DFT results

Sn3SiO8 [R-3] (+1% biaxial strain in the (0001) plane, other dimensions held) was studied in MACE-MPA-0 (machine-learned potential), where its energy relative to the unstrained cell equals 3.686 meV/atom and its mean in-plane stress, positive in tension equals 5.540 GPa.
Within GGA-PBE, CuZn [R-3m] (+0.75% biaxial strain in the (0001) plane) (remark: doubtful) is found to have an energy relative to the unstrained cell of 1.370 meV/atom.